First-principles data

r²SCAN run on In2O3 (Ia-3) with I on 1.04% of the O sites (4.8×10²⁰ cm⁻³), periodic array of neutral dopants, at the undoped r2SCAN lattice (remark: not checked against measurements) finished: average relative change in lattice parameter for an unconstrained cell = 0.459 %, Δa/a per unit doping concentration = 9.61 Å³, calculated shift in band-gap energy when only the dopants' lattice strain is included = -0.078 eV
r²SCAN run on Zn2SnO4 (P4122) with Ta on 12.5% of the Zn sites (3.1×10²¹ cm⁻³), periodic array of neutral dopants, site beside 6 O, at the undoped r2SCAN lattice, site symmetry 1 (remark: not checked against measurements) finished: average relative change in lattice parameter for an unconstrained cell = 1.079 %, relative change in lattice parameter c on relaxing the cell = 1.824 %, in-plane lattice strain (⊥ c) on relaxing the cell = 0.706 %, Δa/a per unit doping concentration = 3.49 Å³, calculated shift in band-gap energy when only the dopants' lattice strain is included = -0.157 eV